Relaxed structures from a DFT study of atomic F adsorbed on Al-terminated D023-ZrAl3(110)

They can include metastable forms and reference structures, such as a clean host or a free molecule. Learned potentials proposed many of the starting structures, and made any amorphous part.

A slab (Al66FZr18), relaxed in rev-vdW-DF2 with the first 48 atoms held:
85
Lattice="12.1265 0 0 -0.2084 12.1247 0 0 0 22.5" pbc="T T F"
Al 6.063 0 6
Al 0.993 1.01 6
Al 8.05 2.021 6
Al 2.979 3.031 6
Al 10.036 4.042 6
Al 4.966 5.052 6
Al -0.104 6.062 6
Al 6.952 7.073 6
Al 1.882 8.083 6
Al 8.938 9.094 6
Al 3.869 10.104 6
Al 10.925 11.114 6
Al 3.529 0.505 7.417
Zr 10.662 1.439 7.417
Zr 5.437 2.602 7.417
Al 0.444 3.537 7.417
Al 7.502 4.546 7.417
Zr 2.508 5.481 7.417
Zr 9.41 6.644 7.417
Al 4.416 7.579 7.417
Al 11.474 8.588 7.417
Zr 6.481 9.523 7.417
Zr 1.256 10.685 7.417
Al 8.389 11.62 7.417
Al 6.063 0 8.834
Al 0.993 1.01 8.834
Al 8.05 2.021 8.834
Al 2.979 3.031 8.834
Al 10.036 4.042 8.834
Al 4.966 5.052 8.834
Al -0.104 6.062 8.834
Al 6.952 7.073 8.834
Al 1.882 8.083 8.834
Al 8.938 9.094 8.834
Al 3.869 10.104 8.834
Al 10.925 11.114 8.834
Zr 3.451 0.581 10.25
Al 10.584 1.516 10.25
Al 5.515 2.525 10.25
Zr 0.522 3.46 10.25
Zr 7.423 4.623 10.25
Al 2.43 5.558 10.25
Al 9.488 6.567 10.25
Zr 4.495 7.502 10.25
Zr 11.396 8.665 10.25
Al 6.403 9.599 10.25
Al 1.334 10.608 10.25
Zr 8.467 11.543 10.25
Al 6.067 0 11.59
Al 8.05 2.017 11.59
Al 10.036 4.041 11.585
Al -0.105 6.066 11.59
Al 1.878 8.083 11.59
Al 3.868 10.104 11.584
Al 1.002 1.019 11.726
Al 2.967 3.019 11.721
Al 4.978 5.064 11.721
Al 6.944 7.064 11.726
Al 8.954 9.11 11.708
Al 10.909 11.098 11.709
Zr 10.649 1.445 13.051
Zr 5.448 2.591 13.053
Zr 2.497 5.492 13.053
Zr 9.422 6.639 13.05
Zr 6.476 9.535 13.051
Zr 1.261 10.673 13.05
Al 11.434 8.628 13.288
Al 8.43 11.581 13.289
Al 3.469 0.563 13.416
Al 0.503 3.478 13.417
Al 7.443 4.605 13.416
Al 4.476 7.521 13.417
Al 10.036 4.042 14.232
Al 3.869 10.104 14.232
Al 6.058 -0.001 14.251
Al 8.051 2.026 14.25
Al 12.021 6.058 14.251
Al 1.887 8.085 14.251
Al 2.969 3.021 14.536
Al 4.976 5.062 14.536
Al 8.888 9.043 14.547
Al 10.975 11.165 14.548
Al 1.009 1.026 14.556
Al 6.937 7.057 14.556
F 9.933 10.104 15.723

A slab (Al66FZr18), relaxed in rev-vdW-DF2 with the first 48 atoms held:
85
Lattice="12.1265 0 0 -0.2084 12.1247 0 0 0 22.5" pbc="T T F"
Al 6.063 0 6
Al 0.993 1.01 6
Al 8.05 2.021 6
Al 2.979 3.031 6
Al 10.036 4.042 6
Al 4.966 5.052 6
Al -0.104 6.062 6
Al 6.952 7.073 6
Al 1.882 8.083 6
Al 8.938 9.094 6
Al 3.869 10.104 6
Al 10.925 11.114 6
Al 3.529 0.505 7.417
Zr 10.662 1.439 7.417
Zr 5.437 2.602 7.417
Al 0.444 3.537 7.417
Al 7.502 4.546 7.417
Zr 2.508 5.481 7.417
Zr 9.41 6.644 7.417
Al 4.416 7.579 7.417
Al 11.474 8.588 7.417
Zr 6.481 9.523 7.417
Zr 1.256 10.685 7.417
Al 8.389 11.62 7.417
Al 6.063 0 8.834
Al 0.993 1.01 8.834
Al 8.05 2.021 8.834
Al 2.979 3.031 8.834
Al 10.036 4.042 8.834
Al 4.966 5.052 8.834
Al -0.104 6.062 8.834
Al 6.952 7.073 8.834
Al 1.882 8.083 8.834
Al 8.938 9.094 8.834
Al 3.869 10.104 8.834
Al 10.925 11.114 8.834
Zr 3.451 0.581 10.25
Al 10.584 1.516 10.25
Al 5.515 2.525 10.25
Zr 0.522 3.46 10.25
Zr 7.423 4.623 10.25
Al 2.43 5.558 10.25
Al 9.488 6.567 10.25
Zr 4.495 7.502 10.25
Zr 11.396 8.665 10.25
Al 6.403 9.599 10.25
Al 1.334 10.608 10.25
Zr 8.467 11.543 10.25
Al 8.052 2.02 11.585
Al 10.033 4.037 11.587
Al 12.018 6.064 11.583
Al 1.882 8.087 11.585
Al 3.863 10.102 11.588
Al 5.854 12.12 11.584
Al 1.009 1.025 11.725
Al 2.984 3.035 11.685
Al 4.985 5.071 11.721
Al 6.94 7.06 11.719
Al 8.949 9.104 11.719
Al 10.913 11.102 11.714
Zr 10.659 1.433 13.048
Zr 5.459 2.59 13.041
Zr 2.496 5.504 13.041
Zr 9.415 6.626 13.045
Zr 6.464 9.527 13.046
Zr 1.25 10.682 13.05
Al 3.426 0.597 13.427
Al 0.541 3.433 13.433
Al 7.446 4.602 13.421
Al 4.473 7.524 13.422
Al 11.406 8.638 13.407
Al 8.44 11.554 13.407
Al 8.065 2.015 14.235
Al 10.054 4.025 14.237
Al 12.019 6.051 14.231
Al 1.875 8.098 14.235
Al 3.851 10.12 14.238
Al 5.846 12.122 14.234
Al 3.043 3.094 14.472
Al 4.985 5.071 14.536
Al 6.94 7.06 14.535
Al 8.941 9.096 14.527
Al 10.887 11.078 14.515
Al 0.955 0.969 14.741
F 1.233 1.25 16.392
